- monoclinic Zr2InTe4 [P2/m]: PBEsol mean atomic volume 31.8 A^3/atom